| Crystal | Space group | Case | Method | Remark | Result |
|---|---|---|---|---|---|
| alpha-quartz SiO2 | - | Ga_Si–Ge_Si, net charge -1 e | r²SCAN | such values missed their lab check | initial-state O 1s core-level binding energy shift relative to the pristine crystal for an atom 3.0 Å from the defect center (higher value of 2 inequivalent site types at that distance) -0.74 eV; Si 2p binding energy shift from the defect-free crystal in the initial-state approximation, for one atom 3.5 Å from the defect centre (lower value of 2 site types at this distance) -1.25 eV; initial-state Si 2p core-level binding energy shift relative to the pristine crystal for an atom 3.5 Å from the defect center (higher value of 2 inequivalent site types at that distance) -0.74 eV; initial-state ΔBE(O 1s) vs. defect-free crystal (single atom at r = 3.7 Å from defect center) -0.87 eV; initial-state ΔBE(Si 2p) vs. defect-free crystal (single atom at r = 3.8 Å from defect center) -1.26 eV; initial-state ΔBE(Si 2p) vs. defect-free crystal (single atom at r = 3.9 Å from defect center) -0.67 eV |
| HfZrO4 | Pc | Va_Hf defect, polar orthorhombic phase, alternating Hf/Zr (001) layers, charge state -4 | r²SCAN | such values missed their lab check | initial-state ΔBE(O 1s) vs. defect-free crystal (single atom at r = 3.3 Å from defect center) -0.53 eV; initial-state ΔBE(O 1s) vs. defect-free crystal (single atom at r = 3.6 Å from defect center) -0.60 eV |
| alpha-Al2O3 | - | C_Al defect, net charge +1 e | r²SCAN | such values missed their lab check | initial-state O 1s core-level binding-energy shift relative to the perfect crystal, averaged over 3 atoms 1.3 Å from the defect center 2.93 eV; initial-state O 1s core-level binding-energy shift relative to the perfect crystal, averaged over 3 atoms 2.7 Å from the defect center 0.58 eV; initial-state O 1s core-level binding-energy shift relative to the perfect crystal, averaged over 3 atoms 2.8 Å from the defect center -0.87 eV; initial-state O 1s core-level binding-energy shift relative to the perfect crystal, averaged over 2 atoms 3.1 Å from the defect center 0.57 eV |